Computed values

BEEF-vdW predicts that Co-site Pt (site 1 of 3) in Sc$_6$IrCo$_5$ (C2/m, No. 12) (1/15 substitution) (remark: doubtful) has a net spin moment of the cell of 3.236 μB.